Simulation summary

Q: What does r2SCAN+rVV10 give for UO10Cl2 [#2]?
A: The G is 12 GPa and the modulus of elasticity in tension is 31 GPa.

Q: What does r2SCAN+U+rVV10 give for Ti2Tl2O5 [#12]?
A: The G is 26 GPa and the modulus of elasticity in tension is 69 GPa.

Q: What does r2SCAN+rVV10 give for YSr2Se3 [#139]?
A: The G is 36 GPa and the modulus of elasticity in tension is 90 GPa.

Task: estimate the r2SCAN result for Ni3ZnN [Pm-3m].
Answer: G 77 GPa and modulus of elasticity in tension 206 GPa

Task: estimate the PBEsol result for sodium metasilicate (Na2SiO3) [#36].
Answer: G 35 GPa and modulus of elasticity in tension 89 GPa

Task: estimate the r2SCAN+rVV10 result for HgCsCl3 [#145].
Answer: G 8 GPa and modulus of elasticity in tension 21 GPa

Q: What does r2SCAN+D4 give for YCl2 [P63/mmc]?
A: The G is 14 GPa and the modulus of elasticity in tension is 35 GPa.

Experiment gives SiO2 (P42/mnm) a shear modulus of 220 GPa (stishovite) and a Young's modulus of 536.16 GPa (stishovite, 298 K, isotropic aggregate average from single-crystal elastic constants).
Task: estimate the r2SCAN result for rutile-type silica.
Answer: G 226 GPa and modulus of elasticity in tension 546 GPa

Q: What does r2SCAN give for Zr16N17 [#166]?
A: The G is 133 GPa and the modulus of elasticity in tension is 338 GPa.

Task: estimate the PBEsol result for Ti2Th2AlRbO10 [#14].
Answer: G 43 GPa and modulus of elasticity in tension 111 GPa

Task: estimate the r2SCAN result for Ta2Nb4SbS7 [Pm].
Answer: G 36 GPa and modulus of elasticity in tension 94 GPa

Task: estimate the r2SCAN result for Ga2Pd5Th [#139].
Answer: G 48 GPa and modulus of elasticity in tension 131 GPa